{"compound": "ordered Ba0.5Sr0.5IrO3", "space_group": "P3m1, #156", "method": "PBEsol", "remark": "doubtful: the cell and its end members may not have kept one structure", "mixing energy relative to BaIrO3 and SrIrO3 in the P63mc structure [meV per atom]": 6.058}